First-principles data

Hf-site Sc in polar orthorhombic hafnium oxide (Pca21, No. 29) (net charge +1, spin quantum number 1, approx. C1 local symmetry) was studied in r²SCAN on HSE06 geometries (remark: a lower, rearranged state exists; the electron may be partly the host's own), where its spin population summed over all Hf atoms equals -0.06 electrons, its spin population summed over all O atoms equals 2.08 electrons and its spin population summed over all Sc atoms equals -0.02 electrons. Si on the Hf site complexed with Hf-site Y in hafnon (hafnium silicate) (Q = 0, S = 1/2, point group ~Cs) was studied in r²SCAN on HSE06 geometries (remark: a lower, rearranged state exists), where its spin population summed over all Hf atoms equals 0.00 electrons, its spin population summed over all O atoms equals 1.02 electrons, its spin population summed over all Si atoms equals -0.01 electrons and its spin population summed over all Y atoms equals -0.01 electrons.